| compound | space group | case | method | remark | surface energy [J/m²] |
|---|---|---|---|---|---|
| (110) tetragonal intermetallic LaScPd2 surface | P4/mmm, #123 | 11.9 Å thick layer | LDA | doubtful: it includes the strain energy of another functional's geometry | 1.13 |
| (100) monoclinic CaBiS2Br surface | C2/m, #12 | 13.2 Å thick layer | HSE06 | - | 0.30 |
| tetragonal tantalum niobium germanide (TaNb4Ge3) | I4/mcm, #140 | (100) surface plane, 10.1 Å thick layer | rev-vdW-DF2 | doubtful: it includes the strain energy of another functional's geometry | 2.63 |
| (001) triclinic Mg2CuAs2O8 surface | P-1, #2 | 12.4 Å thick layer | SevenNet-l3i5 (machine-learned potential) | - | 0.36 |
| (100) tetragonal intermetallic VPt7 surface | I4/mmm, #139 | 3.9 Å thick layer | PBEsol+SOC | doubtful: it includes the strain energy of another functional's geometry | 2.32 |
| (111) cubic Co6BSn2 surface | Fm-3m, #225 | 8.6 Å thick layer | r2SCAN | doubtful | 1.32 |
| rhombohedral SrTiO3 (strontium titanate) | R-3, #148 | (10-11) surface plane, 13.3 Å thick layer | PBEsol | - | 0.76 |
| (110) half-Heusler ZrPdGe surface | F-43m, #216 | 4.3 Å thick layer | LDA | doubtful: it includes the strain energy of another functional's geometry | 1.95 |
| orthorhombic MnB4 (manganese tetraboride) | Pnnm, #58 | (010) surface plane, 8.0 Å thick layer | PET-OMat-S (machine-learned potential) | - | 3.73 |
| (110) tetragonal intermetallic RuPt surface | P4/mmm, #123 | 7.6 Å thick layer | r2SCAN | - | 2.59 |
| (010) monoclinic intermetallic Fe2Co2Al7 surface | C2/m, #12 | 3.7 Å thick layer | PBEsol+SOC | - | 2.34 |
| orthorhombic cesium lithium antimonide (Cs2LiSb) | Cmcm, #63 | (010) surface plane, 21.8 Å thick layer | HSE06 | - | 0.40 |
| (001) monoclinic intermetallic La4RhIn surface | C2/c, #15 | 11.2 Å thick layer | PBEsol | - | 0.94 |
| (001) monoclinic MnAsSe surface | P2_1/c, #14 | 10.7 Å thick layer | PET-OMat-S (machine-learned potential) | - | 0.67 |
| (010) monoclinic Cu2HgSiS3Se surface | Cm, #8 | 3.9 Å thick layer | PBEsol | - | 0.45 |
| (001) orthorhombic intermetallic LaAgZn2 surface | Pnma, #62 | 15.3 Å thick layer | BLYP | doubtful: it includes the strain energy of another functional's geometry | 0.84 |
| BaGa3 | P63/mmc | (10-11) surface, 14.5 Å film | HSE06 | doubtful: it includes the strain energy of another functional's geometry | 0.58 |
| (11-20) trigonal intermetallic Pd2Ga2Al surface | P-3m1, #164 | 8.4 Å thick layer | r2SCAN | - | 1.25 |
| monoclinic ZnWO4 (zinc tungstate) | P2_1/c, #14 | (001) surface plane, 7.7 Å thick layer | SevenNet-0 (machine-learned potential) | - | 0.87 |
| (110) tetragonal intermetallic Rh3NiGa2 surface | P4/mmm, #123 | 8.4 Å thick layer | HSE06 | doubtful: it includes the strain energy of another functional's geometry | 1.59 |
| ScGe | Pnma | (001) surface, 8.1 Å film | PBEsol | - | 1.79 |
| CuSiAsS | R3m | (11-20) surface, 3.8 Å film | r2SCAN+SOC | doubtful: it includes the strain energy of another functional's geometry | 0.52 |
| (001) monoclinic Cu2HfS2Se surface | C2/m, #12 | 6.6 Å thick layer | PBEsol | - | 0.45 |
| (11-20) rhombohedral CdInSbSe surface | R3m, #160 | 13.4 Å thick layer | PBEsol | - | 0.33 |
| (100) orthorhombic intermetallic Sr2Ga3 surface | Fdd2, #43 | 10.4 Å thick layer | PBEsol | - | 0.77 |
| MgIr4 | I4/m | (110) surface, 17.2 Å film | OFR2 | doubtful: it includes the strain energy of another functional's geometry | 3.22 |
| (11-20) trigonal CrMo3C2N2 surface | P3m1, #156 | 4.2 Å thick layer | HSE06 | doubtful: it includes the strain energy of another functional's geometry | 3.15 |
| (001) tetragonal intermetallic RuRh2 surface | I4/mmm, #139 | 5.7 Å thick layer | r2SCAN+SOC | - | 2.46 |
| (100) tetragonal BPSe4 surface | I-4, #82 | 8.4 Å thick layer | PET-OMat-S (machine-learned potential) | - | 0.42 |
| cubic titanium indium oxide (Ti6In2O) | Fm-3m, #225 | (111) surface plane, 4.8 Å thick layer | r2SCAN+rVV10 | - | 2.17 |
| (100) orthorhombic intermetallic SrPtAuAl5 surface | Imm2, #44 | 10.3 Å thick layer | PBEsol | - | 1.26 |
| (10-10) trigonal Cs3Cl2Br surface | P-3m1, #164 | 12.8 Å thick layer | PET-OMat-S+D3(BJ) (machine-learned potential) | - | 0.35 |